- α-cristobalite SiO2(101) with 4.9 NH2 per nm², etch step (*O)3SiF + HF(g) → (*O)2SiF2 + *OH (HF breaking the Si-O back bond, with a neighbouring group of the surface as the proton's relay), 1.63 nm² cell: r²SCAN+rVV10 (remark: not checked against measurements; the surface is metastable, as it has a lower form) energy of adsorption before reaction (negative = favourable) -0.68 eV, ΔE (separated reactants → product) -0.39 eV, ΔE_rxn (separated reactants → product, best site found) -0.51 eV
- (10-10) surface of AlN with one NH2 group on each outermost aluminum atom and one hydrogen atom on each outermost nitrogen atom, reaction N-H* + Ti(NMe2)4 → N-Ti(NMe2)3* + HNMe2 (first ligand exchange), in-plane supercell area of 0.93 nm²: r²SCAN+rVV10 (remark: not checked against measurements) pre-reaction adsorption energy (negative = energetically favorable) -0.90 eV, reaction energy from separated reactants to separated products at the most favorable site found -0.48 eV
- adsorbate-free InAs(110), reaction AsH2C(CH3)3(g) → AsHC(CH3)3* + H* (dissociative adsorption; AsHC(CH3)3 goes to the In atom and H to the As atom) at two bonded surface atoms (bare In and bare As), A = 1.57 nm² per surface cell: RPBE//r²SCAN+rVV10 (remark: not checked against measurements) ΔE_ads before reaction (negative if bound) -0.05 eV, reaction energy ΔE, separated reactants → product 0.06 eV
- otherwise hydrogen-terminated Ge(110) surface, reaction Si3H8(g) → Si3H7* + H* (dissociative adsorption) at two bonded surface atoms (bare Ge and bare Ge), A = 1.36 nm² per surface cell: RPBE//r²SCAN+rVV10 (remark: not checked against measurements) ΔE_ads before reaction (negative if bound) 0.33 eV, reaction energy ΔE, separated reactants → product -0.69 eV
- bare bixbyite-type In2O3(111), ligand transfer O* + SOF2 → O-SOF* + F*, which hands F to a top In atom (originally bonded to 5 O), surface area of 1.78 nm² per cell: HSE06-D3(BJ)//r²SCAN+rVV10 (remark: not checked against measurements; a ligand has nearly transferred in the adsorbed state) adsorption energy of the reactant in the initial state, negative when bound -1.13 eV
- hydroxylated Al2O3(0001) of the α phase, with 15.3 bridging OH groups per nm², reaction O-H* + AlH3(NMe3) → O-AlH2(NMe3)* + H2 (first ligand exchange), in-plane supercell area of 1.37 nm²: HSE06-D3(BJ)//r²SCAN+rVV10 (remark: not checked against measurements) pre-reaction adsorption energy (negative = energetically favorable) -1.25 eV, overall reaction energy ΔE (isolated reactants → isolated products) -1.57 eV, reaction energy from separated reactants to separated products at the most favorable site found -1.88 eV, reaction energy ΔE from non-interacting reactants to adsorbed products, desorption not included -1.68 eV, energy of desorption of the volatile reaction product 0.11 eV
- H-terminated Si(100)-(2×1) with one H per dimer atom, reaction Si-H* + ZrI4 → Si-ZrI3* + HI (ligand exchange on a hydrogen-ended surface), in-plane supercell area of 1.18 nm²: RPBE//r²SCAN+rVV10 (remark: not checked against measurements) pre-reaction adsorption energy (negative = energetically favorable) 0.36 eV, overall reaction energy ΔE (isolated reactants → isolated products) 1.83 eV, reaction energy ΔE from non-interacting reactants to adsorbed products, desorption not included 2.38 eV, energy of desorption of the volatile reaction product -0.55 eV
- Si0.5Ge0.5(100), each dimer Si-OH/Ge-H, with the orientation alternating between the two sides of the row, reaction O-H* + ZnEt2 → O-ZnEt* + C2H6 (first ligand exchange), A = 1.22 nm² per surface cell: ωB97M-V//r²SCAN+rVV10 (remark: not checked against measurements; one random arrangement of the alloy) ΔE_ads before reaction (negative if bound) -0.83 eV, reaction energy ΔE, separated reactants → separated products -1.41 eV, product-complex energy relative to the separated reactants (products adsorbed, not yet desorbed) -1.67 eV, desorption energy of the volatile product 0.26 eV